Simulation summary

When a top Hf atom (originally bonded to 5 O) carrying 1 CF3COO (the surface has 1 H on its O atoms) on adsorbate-free amorphous HfO<sub>2</sub> (periodic surface cell, 1.19 nm² in area) is calculated with r²SCAN+rVV10 (remark: one patch of a glass that a learned potential made), the outward displacement of the Hf atom is 0.14 Å.